Computed values

## Cd₂MnPN₄ (No. 42)
MACE-MPA-0 (machine-learned potential) results
atomic volume: 13 Å^3/atom